Calculated properties

Calculations on wurtzite AlN co-doped with Li (12.5% of cation sites) and Ta (12.5% of cation sites) (fully relaxed Al36Li6Ta6N48 supercell, one special quasi-random structure) with r2SCAN+rVV10 yield a mass density ρ of 4.433 g/cc. With transition-state theory on ωB97M-V//r2SCAN+rVV10, we obtain for tetrakis(dimethylamido)titanium adsorbed on a-Si3N4 with 4.3 NH2/nm² and 4.3 NH/nm² (supercell area of 1.16 nm²) (remark: not checked against measurements; one patch of a glass that a learned potential made; the slab has a lower form) an Arrhenius E_des for intact molecular desorption at 250 °C of 0.90 eV, a log10 of the first-order rate constant for molecular desorption in s⁻¹ at 150 °C of 7.7, a log10 of the first-order rate constant for molecular desorption in s⁻¹ at 250 °C of 9.7, a log10 of the first-order rate constant for molecular desorption in s⁻¹ at 350 °C of 11.1 and a log10 of the first-order rate constant for molecular desorption in s⁻¹ at 450 °C of 12.1. Calculations on an ordered monolayer of the silanetriol C12H28O3Si (O-H* + R-Si(OH)3 → O-Si(OH)2R* + H2O, R = dodecyl) on (101)-oriented α-cristobalite SiO2 with 4.9 × 10¹⁴ single ≡Si-OH groups per cm² (surface density 4.9 molecules per nm², 2 in each cell) with optB88-vdW on rev-vdW-DF2 geometries (remark: this kind of calculation missed its lab check; such changes were mostly too negative; the silanes aren't cross-linked) yield a work function shift relative to the uncoated surface, from the vacuum potential step in the absence of band bending of -0.09 eV. Calculations on D022-TiGa3 (single-crystalline, specularity parameter p = 0, average over crystal orientations) with r2SCAN + a Boltzmann size-effect model (remark: not checked against measurements; its bulk resistivity comes from a calculation that missed its lab check) yield a ρ_film (5 nm, 295 K) of 25.0 uOhm cm, a ρ_film (10 nm, 295 K) of 18.6 uOhm cm, a ρ_film (20 nm, 295 K) of 15.1 uOhm cm and a ρ_film (50 nm, 295 K) of 13.0 uOhm cm. With HSE06 ΔSCF on r2SCAN+rVV10 geometries, we obtain for a surface O atom (bonded to 2 H and Ga; donating an H bond to Cl, donating an H bond to O; level with the adsorbate-free surface's top heavy atom) beside the adsorbed product of the step O-H* + HfCl4 → O-HfCl3* + HCl on GaN(0001), with OH on three in four of the top Ga atoms and H2O on the rest (coverage 0.95 per nm²) (remark: its lab check passed, but had no case like this; the slab has an unscreened polarization field; the surface is metastable, as it has a lower form; the slab's own field lowers the top's lines by roughly 0.2 eV against the substrate's; the product may have lower forms) an O 1s core-level binding energy (CLBE, from the surface's pre-adsorption vacuum level, aligned to one measured peak) of 538.23 eV. Calculations on a defect pair of interstitial Ga and Al replacing Ga (Ga_i–Al_Ga) in beta-Ga2O3 (C2/m) (charge +1, on the Ga site with 4 O at 1.84 to 1.87 Å, atom: Ga with 4 O at 1.95 to 2.05 Å, 1 Ga at 2.26 Å and 1 Al at 2.60 Å, part of the defect) with r2SCAN yield a Ga Bader charge q (ground state) of 1.39 e. Calculations on a Ga atom (with a share of the trapped electrons; neighbours O at 1.86, 1.87 and 1.94 Å; nearest metal In at 2.76 Å; 1.69 Å from the defect) at an O vacancy (charge 0; the missing O was bonded to 2 In and 2 Ga; nearest metals Ga at 1.7 Å, In at 1.8 Å, In at 2.4 Å, Ga at 2.5 Å and In at 3.3 Å) in low-density a-InGaZnO4 model with ρ = 5.53 g·cm⁻³ with r2SCAN (remark: not checked against measurements; a learned potential made the glass; with the core hole its sign may differ) yield a Ga 1s BE shift (initial state only) vs. mean Ga BE of the defect-free film of 0.20 eV and an initial-state ΔBE(Ga 1s) vs. the same atom without the defect of -0.05 eV. Calculations on Br replacing O (Br_O) in alpha-Al2O3 (spin-polarized, total moment 1 μB at charge state +2 and 0 μB at charge state +1, not the lowest-energy structure but a metastable one at charge state +2) with r2SCAN (remark: one charge is never the lowest (negative U); one charge would lose its carrier to a band; this method missed its lab check) yield a (+/2+) CTL above the VBM of -0.32 eV and a (+/2+) CTL below the CBM of 7.47 eV. With r2SCAN on r2SCAN+rVV10 geometries, we obtain for intact adsorbed GaMe3 on Mo(110), with half a layer of O in threefold hollows (2×1) (coverage 0.89 per nm²) (remark: at best metastable, as a reacted form is lower) a work function of the adsorbate-covered surface of 4.72 eV. Calculations on a defect pair of S on a lattice site and C on a lattice site (S_Si–C_Si) in Si (charge +1, spin 1/2, about C3v symmetry, nucleus: Si with 4 Si at 2.35 to 2.36 Å, 4.01 Å from the atom with the most spin, mean of 3 alike) with HSE06 (remark: sensitive to the k-mesh; the isotropic part lacks core polarization) yield a smallest-magnitude principal value of the ²⁹Si hyperfine tensor of 3.88 MHz, an intermediate-magnitude principal value of the ²⁹Si hyperfine tensor of 4.78 MHz and a largest-magnitude principal value of the ²⁹Si hyperfine tensor of 5.23 MHz. With HSE06 on r2SCAN geometries, we obtain for Ge (Fd-3m) with Sb on 3.12% of the Ge sites (1.4×10²¹ cm⁻³) (periodic array of neutral dopants, at the undoped r2SCAN lattice, no spin-orbit coupling, conduction band edge taken at L) (remark: not checked against measurements) an impurity scattering potential for electrons (rms matrix element times cell volume) at q = 1.11 Å⁻¹ and 0.03 eV from the conduction band edge of 12 eV Å³. Calculations on gaseous ClF4 (name: chlorine tetrafluoride) with ωB97M-V//ωB97X-D3(BJ) yield a F 2p AO contribution to the ionized MO (vertical ionization) of 62 %, a Cl 3p AO contribution to the ionized MO (vertical ionization) of 23 %, a Cl 3s AO contribution to the ionized MO (vertical ionization) of 11 % and a r_rms of the orbital vacated on vertical ionisation of 1.6 angstrom. Calculations on a C atom (bonded to O and Ru of the surface) of reacted CF (split into CO (with O from the slab, on Ru) and F (on Ru)) on (0001) face of ruthenium with 25% of its hcp hollows filled by oxygen in a 2×2 superstructure (coverage = 0.99/nm2) with PBEsol ΔSCF on r2SCAN+rVV10 geometries (remark: not checked against measurements; other products may be lower) yield a work-function-corrected C 1s binding energy shift vs. C with 4 bonded H neighbours in CH4 vapour (Φ of the adsorbate-free surface added) of 0.11 eV. Calculations on the first transition state in the aqueous cleavage of the Ti-N bond of Ti(NH2)3-NHTi(NH2)3 (a cluster model of a nitrogen-rich nitride of Ti) by HF with H3O⁺ (3 further explicit waters, etchant at 1 mol/L, its parts already together, a path on which the metal first binds the new group; at this point: Ti-F forms) with ωB97M-V/SMD//B3LYP-D4 yield a Ti-N Wiberg bond order (bond to the leaving group) of 0.52, an IAO net charge q(Ti) of the central atom of 1.42 e, an IAO partial charge of the leaving nitrogen atom of -0.94 e and a Ti-F Wiberg bond order (forming bond) of 0.04. With optB88-vdW//rev-vdW-DF2, we obtain for dissociation of adsorbed CH3CCH2 into CH3CCH* and H* on Si-terminated C54 TiSi2(111) (remark: not checked against measurements) an energy of reaction with all species adsorbed separately of -0.09 eV. With transition-state theory on optB88-vdW//r2SCAN+rVV10, we obtain for the reaction [CH3O3S]* + Hf(NMe2)4 → NMe2* + [CH3O3S]Hf(NMe2)3* (Hf(NMe2)4 = tetrakis(dimethylamido)hafnium) at a full inhibitor layer of methanesulfonic acid (bound by MeSO3H → CH3SO3* + ½ H2; 5.4 per nm²) on bare Cu(111) (1.48 nm² cell, gas at 10 Pa) (remark: not checked against measurements; a lower path may exist; a surface atom is drawn up, over an unknown barrier; includes a rearrangement of the surface; no saddle was found; the product can fall back, so it assumes a further step that takes 1 s; the products lie above the transition state; the reference layer relaxed to a lower form; with estimated vibrations) a log10 of the site-normalised net rate (s⁻¹) at 150 °C, parallel reactions not considered of -4.8, a log10 of the site-normalised net rate (s⁻¹) at 250 °C, parallel reactions not considered of -7.5 and a log10 of the site-normalised net rate (s⁻¹) at 350 °C, parallel reactions not considered of -9.2.